First-principles data

transition-state theory on optB88-vdW//r2SCAN+rVV10 run on bare (111) face of platinum, reaction Ru(tmm)(CO)3 → Ru(tmm)(CO)2* + CO* (Ru(tmm)(CO)3 = tricarbonyl(trimethylenemethane)ruthenium) at a full inhibitor layer of acetylacetone (enol) (bound by Hacac → C5H7O2* + ½ H2; 2.4 per nm²), 10 Pa gas pressure, 1.67 nm² cell (remark: not checked against measurements; a higher saddle may lie on the way; from a constrained structure, not a true saddle; with estimated vibrations) finished: log10 of the rate constant of the reaction from the adsorbed state in s⁻¹ (250 °C) = -16.1